SrCsH$_2$F (space group #123)
functional: DFT (r2SCAN)
remark: without LO-TO splitting
highest zone-center phonon frequency: 1049 cm⁻¹

Hf$_3$SSe$_5$ (space group #156)
functional: r²SCAN+rVV10
remark: without LO-TO splitting
highest zone-center phonon frequency: 305 cm⁻¹